GGA-PBEsol gives RuPt8 (space group No. 139) a N(E) within ~0.4 eV of EF of 1.501 states/eV per atom.